Simulation summary

(101) face of alpha-cristobalite SiO2 carrying 4.9 hydroxyls per square nanometre as single silanols, N atom (in C10H24MoN3; bonded to 2 C and Mo) of the adsorbed product of the step O-H* + Mo(NtBu)2(NMe2)2 → O-Mo(NtBu)2(NMe2)* + HNMe2, coverage 0.61 per nm² | HSE06 ΔSCF on r²SCAN+rVV10 geometries (remark: not checked against measurements; the product may have lower forms) | core-level N 1s binding-energy shift (relative to N bonded to 2 C and Mo in gaseous Mo(NtBu)2(NMe2)2): 0.88 eV
(0001)-oriented β-Si3N4 with surface concentrations of 6.0 × 10¹⁴ NH2/cm² and 6.0 × 10¹⁴ NH/cm², N atom (in C2H7NSi; bonded to 2 C and Si) of the adsorbed product of the step N-H* + N-SiH(NMe2)2* → (N)2SiH(NMe2)* + HNMe2 (earlier: SiH(NMe2)3 binds at N-H and loses NMe2 as HNMe2), coverage 0.67 per nm² | r²SCAN ΔSCF on r²SCAN+rVV10 geometries (remark: not checked against measurements; the product may have lower forms) | ΔE_B(N 1s) relative to gas-phase 3DMAS (N bound to 2 C and Si): -1.35 eV | initial-state N 1s binding-energy shift vs. N bound to 2 C and Si in gas-phase tris(dimethylamino)silane (TDMAS): -0.39 eV | final-state (screening) part of the N 1s shift (relative to N bonded to 2 C and Si in gaseous SiH(NMe2)3): -0.96 eV